Simulation summary

Compound  Symmetry  Theory  Colour parameter L*  CIE 1976 a* coordinate  b* coordinate in CIELAB colour space  Chroma C*
Ti₈N₅  P4̄m2, no. 115  DFT (r2SCAN)  78  1  3  3
Ca₂Ni₃P₄  P4̄m2, no. 115  DFT (r2SCAN)  67  -6  0.00  6
Y2Au4Zn3In  P-4m2  DFT (r2SCAN)  82  5  18  19
SrPt₄B  P6/mmm, no. 191  DFT (r2SCAN)  80  -1  7  7
VFeNiRu  Pmmm, no. 47  DFT (r2SCAN)  85  -1  0.00  1
PdAl₆Si₂  P6̄2m, no. 189  DFT (r2SCAN)  87  -1  -2  2
La₂Pd₂Pt₅Sb  P4/mbm, no. 127  DFT (r2SCAN)  80  -2  5  6
LaPt3Cu2  P6/mmm  DFT (r2SCAN)  82  -1  4  4
La₂Pd₄InP₃  P4̄m2, no. 115  DFT (r2SCAN)  73  -5  3  5
Sc₃Ni₂  P3̄m1, no. 164  DFT (r2SCAN)  73  2  7  7
PdZn₂  C2/c, no. 15  DFT (r2SCAN)  83  -3  10  10
ScRh6Ge4  P-6m2  DFT (r2SCAN)  77  -1  3  3
Nd₂Re₃B₆  C2/c, no. 15  DFT (r2SCAN)  75  1  2  3
ReCoB  Pnma, no. 62  DFT (r2SCAN)  83  0.00  7  7
Pt2AgIn  Cmmm  DFT (r2SCAN)  80  1  5  5
YCuGe  P6₃/mmc, no. 194  DFT (r2SCAN)  76  6  16  16
B2 MnNi  Pm3̄m, no. 221  DFT (r2SCAN)  74  1  12  12
ordered Ba₀.₅Sr₀.₅NiP  P3̄m1, no. 164  DFT (r2SCAN)  76  -6  26  27
CaIn₅S₈  F4̄3m, no. 216  r²SCAN+rVV10  50  -2  -8  8
Mg₂Pd₄GaSn  R3̄m, no. 166  DFT (r2SCAN)  79  10  41  42
TaCrB₄  P6/mmm, no. 191  DFT (r2SCAN)  80  4  7  9
YRh2B2  I4/mmm  DFT (r2SCAN)  73  1  3  3
Sc₃Ru₃SiP₂  P6̄2m, no. 189  DFT (r2SCAN)  74  4  0.00  4
ErPtGe₂  Immm, no. 71  DFT (r2SCAN)  75  0.00  0.00  1